Simulation summary

* Ta$_{2}$Si$_{3}$C$_{5}$ (P3m1), boron atom occupying a carbon lattice site (site 5 of 5), with 5% boron: revPBE density of states N(E) averaged over approximately E$_{F}$ ± 0.4 eV 0.201 states/eV per atom
* TaW₂ReSe₈ (Pmm2), vanadium on the W site (site 1 of 2), 1 in 4: PBE+D3(BJ) density of states N(E) averaged over approximately E$_{F}$ ± 0.4 eV 0.426 states/eV per atom, DOS spin polarization near E$_{F}$ 2.42 %, total magnetic moment per cell 0.278 μ_B, highest spin moment of any atom 0.142 μ_B
* vanadium niobium carbide (VNbC$_{2}$) (R$\bar{3}$m), neutral vacancy on the niobium sublattice, simulation box of 28 atoms: PW91+U density of states N(E) averaged over approximately E$_{F}$ ± 0.4 eV 0.376 states/eV per atom
* Y-123 (YBa$_{2}$Cu$_{3}$O$_{7}$): PBEsol (remark: doubtful) density of states N(E) averaged over approximately E$_{F}$ ± 0.4 eV 0.357 states/eV per atom
* TiMoN2 (P-3m1): PBEsol density of states N(E) averaged over approximately E$_{F}$ ± 0.4 eV 0.341 states/eV per atom
* hafnium niobium aluminum carbide (HfNbAlC) (P$\bar{3}$m1): PBE density of states N(E) averaged over approximately E$_{F}$ ± 0.4 eV 0.349 states/eV per atom
* intermetallic Mg$_{2}$PtAg (P4/mmm), neutral vacancy on the platinum sublattice, simulation box of 32 atoms: WC density of states N(E) averaged over approximately E$_{F}$ ± 0.4 eV 0.327 states/eV per atom
* InBP$_{2}$ (R3m), neutral vacancy on the boron sublattice, simulation box of 28 atoms: LDA (remark: doubtful: the average over energy may be far from the value at the Fermi level itself, and can even change the other way) density of states N(E) averaged over approximately E$_{F}$ ± 0.4 eV 0.128 states/eV per atom
* intermetallic IrAg (P$\bar{6}$m2): revPBE density of states N(E) averaged over approximately E$_{F}$ ± 0.4 eV 1.035 states/eV per atom
* zirconium tungsten aluminum carbide (ZrWAlC) (P$\bar{6}$m2), niobium atom occupying a zirconium lattice site, 1 of 8 replaced: PBEsol density of states N(E) averaged over approximately E$_{F}$ ± 0.4 eV 0.481 states/eV per atom
* Co4C (Pm-3m): PW91 density of states N(E) averaged over approximately E$_{F}$ ± 0.4 eV 1.349 states/eV per atom, DOS spin polarization near E$_{F}$ -54.82 %, highest spin moment of any atom 2.003 μ_B
* Cu2ZnPbS4 (I-4), neutral Zn vacancy, 32-atom cell: TPSS density of states N(E) averaged over approximately E$_{F}$ ± 0.4 eV 0.385 states/eV per atom
* V$_{2}$AlC MAX phase, indium atom occupying an aluminum lattice site, 1 of 8 replaced: PBE density of states N(E) averaged over approximately E$_{F}$ ± 0.4 eV 0.596 states/eV per atom
* intermetallic IrCo$_{2}$Ni (P3m1), lithium atom occupying a nickel lattice site, with 25% lithium: SCAN density of states N(E) averaged over approximately E$_{F}$ ± 0.4 eV 0.863 states/eV per atom, DOS spin polarization near E$_{F}$ -43.24 %, total magnetic moment per cell 18.87 μ_B, highest spin moment of any atom 2.055 μ_B
* intermetallic WMo (P2/m): revTPSS density of states N(E) averaged over approximately E$_{F}$ ± 0.4 eV 0.540 states/eV per atom
* TaW2Si6 (C2/m), neutral W vacancy, 27-atom cell: AM05 density of states N(E) averaged over approximately E$_{F}$ ± 0.4 eV 0.262 states/eV per atom
* hafnium zirconium nitride (HfZr$_{3}$N$_{4}$) (P$\bar{1}$), neutral vacancy on the nitrogen sublattice (next to 1 Hf and 5 Zr), simulation box of 32 atoms: PBEsol density of states N(E) averaged over approximately E$_{F}$ ± 0.4 eV 0.330 states/eV per atom
* titanium niobium aluminum carbide (TiNbAlC) (P$\bar{3}$m1), vanadium atom occupying a niobium lattice site, with 25% vanadium: PBEsol density of states N(E) averaged over approximately E$_{F}$ ± 0.4 eV 0.379 states/eV per atom
* Ge11Si4C (Pm), neutral Ge vacancy (site 7 of 11), 32-atom cell: GFN1-xTB (tight binding) density of states N(E) averaged over approximately E$_{F}$ ± 0.4 eV 0.234 states/eV per atom
* Ti$_{2}$SSe$_{3}$ (P3m1), neutral vacancy on the selenium sublattice (site 2 of 3), simulation box of 24 atoms: PBE+D3(BJ) (remark: doubtful) density of states N(E) averaged over approximately E$_{F}$ ± 0.4 eV 0.458 states/eV per atom
* InGaAsSb (P3m1), lead atom occupying a gallium lattice site, 1 of 9 replaced: TPSS density of states N(E) averaged over approximately E$_{F}$ ± 0.4 eV 0.172 states/eV per atom
* Ga2NP (P3m1), Te substituting for P, 1 in 9: r2SCAN (remark: doubtful) density of states N(E) averaged over approximately E$_{F}$ ± 0.4 eV 0.067 states/eV per atom
* W$_{2}$NbS$_{4}$Se$_{2}$ (Cm), chlorine atom occupying a sulfur lattice site (site 3 of 4), with 8.33% chlorine: GFN1-xTB (tight binding) density of states N(E) averaged over approximately E$_{F}$ ± 0.4 eV 0.332 states/eV per atom
* Heusler LuCu$_{2}$In, silver atom occupying a copper lattice site, with 6.25% silver: PBE density of states N(E) averaged over approximately E$_{F}$ ± 0.4 eV 0.357 states/eV per atom